According to r2SCAN ΔSCF on r2SCAN+rVV10 geometries, a C atom (bonded to 3 F and C; C-F 1.32 to 1.41 Å, C-C 1.50 Å) of intact adsorbed hexafluoroacetylacetone (enol) on bare β-Ga2O3(010) (coverage 0.73 per nm²) (remark: not checked against measurements; the surface is metastable, as it has a lower form; at best metastable, as a reacted form is lower; a bond of the surface opens; less sure, as electrons probably drifted into a level that the hole pulls down) has a ΔEB(C 1s) relative to the free Hhfac molecule's C bonded to 3 F and C (non-H neighbours at 1.34, 1.34, 1.34 and 1.52 Å) of -0.50 eV and a final-state (screening) part of the C 1s shift (relative to C bonded to 3 F and C in gaseous Hhfac, 1.34, 1.34, 1.34 and 1.52 Å from its heavy neighbours) of -1.18 eV.
At the r2SCAN ΔSCF on r2SCAN+rVV10 geometries level, a C atom (in a molecule with no bond to the surface; bonded to 3 H and C; one of 2 alike) of intact adsorbed iPrOH on (0001) face of low quartz (α-SiO₂), terminated by geminal silanols at 9.7 per nm² (coverage 0.70 per nm²) (remark: not checked against measurements) shows a C 1s core-level shift (CLS) relative to C bonded to 3 H and C in gas-phase iPrOH, averaged over 2 such atoms of -0.33 eV, an initial-state part of the C 1s shift (relative to C bonded to 3 H and C in gaseous iPrOH, a mean over 2 such atoms) of 0.38 eV and a final-state (screening) part of the C 1s shift (relative to C bonded to 3 H and C in gaseous iPrOH, a mean over 2 such atoms) of -0.71 eV.
At the r2SCAN ΔSCF on r2SCAN+rVV10 geometries level, a C atom (in C12H35HfN4; bonded to 2 H, N and C; one of 4 alike) of reacted Hf(NEtMe)4 (turned into C12H35HfN4 (with H3 from the slab, on O)) on TiN(111), with a full layer of O in the places of the next N, and H on one O in three (coverage 0.62 per nm²) (remark: not checked against measurements; an idealized termination; other products may be lower; the hole is probably overscreened in this small cell) shows a core-level C 1s binding-energy shift (relative to C bonded to 2 H, N and C in gaseous Hf(NEtMe)4, after adding the adsorbate-free surface's work function) of 0.00 eV and a final-state (screening) part of the C 1s shift (relative to C bonded to 2 H, N and C in gaseous Hf(NEtMe)4, after adding the adsorbate-free surface's work function) of -1.49 eV.
At the r2SCAN ΔSCF on HSE06 geometries level, a C atom (bonded to 4 Si at 1.86 to 1.89 Å; 2.2 Å from the defect's centre; 6.8 Å into the 4H-SiC from the interface) at interstitial H (charge -1; 6.8 Å into the 4H-SiC from the interface) in a stack of nitrided SiO2 on 4H-SiC(11-20) (remark: atoms' shifts narrowly missed their lab check; one small model of the interface) shows an EB(C 1s, with defect) − EB(C 1s, same atom without defect) of -0.65 eV.
At the HSE06 ΔSCF on r2SCAN+rVV10 geometries level, a C atom (in CH4Al; bonded to 3 H and Al) of reacted AlHMe2 (split into CH4AlCl (with Cl from the slab, on Cl) and CH3 (on Si)) on Cl-covered Si(100)-p(2×1) with all dimers doubly occupied (one Cl per dimer Si) (coverage 0.85 per nm²) (remark: not checked against measurements; other products may be lower) shows a core-level C 1s binding-energy shift (relative to C bonded to 3 H and Al in gaseous AlHMe2) of -1.22 eV.
According to r2SCAN ΔSCF on r2SCAN+rVV10 geometries, a C atom (bonded to 3 H and O; one of 4 alike) of intact adsorbed Ti(OMe)4 on Ir(111), with a quarter layer of O in fcc hollows (2×2) (coverage 0.98 per nm²) (remark: not checked against measurements; a bond of the surface opens) has a core-level C 1s binding-energy shift (relative to C bonded to 3 H and O in gaseous Ti(OMe)4, after adding the adsorbate-free surface's work function) of -0.95 eV, an initial-state part of the C 1s shift (relative to C bonded to 3 H and O in gaseous Ti(OMe)4, after adding the adsorbate-free surface's work function) of 1.24 eV and a final-state (screening) part of the C 1s shift (relative to C bonded to 3 H and O in gaseous Ti(OMe)4, after adding the adsorbate-free surface's work function) of -2.19 eV.
According to HSE06 ΔSCF on r2SCAN+rVV10 geometries, a C atom (bonded to 3 H and O) of intact adsorbed MeOH on clean GaN(101̄0) (coverage 1.01 per nm²) (remark: not checked against measurements; at best metastable, as a reacted form is lower) has a binding-energy shift of the C 1s XPS peak relative to C attached to 3 H and one O in gaseous methyl alcohol of -0.30 eV.
At the HSE06 ΔSCF on r2SCAN+rVV10 geometries level, a C atom (in C4H10Ga; bonded to 3 H and C; one of 2 alike) of reacted GaEt3 (split into C4H10ClGa (with Cl from the slab, on Cl) and C2H5 (on Ge)) on Si₀.₅Ge₀.₅(100)-(2×1):Cl with one Cl per dimer atom (coverage 0.82 per nm²) (remark: not checked against measurements; one random arrangement of the alloy; other products may be lower) shows a C 1s XPS chemical shift vs. C bonded to 3 H and one C in gaseous TEGa of -0.25 eV.